First-principles data

When a neutral magnesium vacancy (VMg) in chalcopyrite As2GeMg is calculated with DFT-r2SCAN (remark: unsure), the change in net magnetic moment per vacancy is 0.00 Bohr magnetons.

We ran RPBE on a (11-20)-oriented surface of Co3Ga2Mn3 [R3m] and found that its E_ads(H) from RPBE is -0.72 eV, its adsorption energy of OH calculated with the RPBE functional is -0.70 eV and its ΔE(*H) − ΔE(*OH) (GGA-RPBE) is -0.01 eV.

We ran DFT-r2SCAN on a (100)-oriented surface of Bi2Ge2Zr5 [Cmce] and found that its work function is 4.41 eV.

We ran DFT-HSE06 on Sr3PbI8 [P63mc] and found that its theoretical lowest direct bandgap is 4.29 eV and its theoretical band-gap energy (incl. SOC) is 3.30 eV.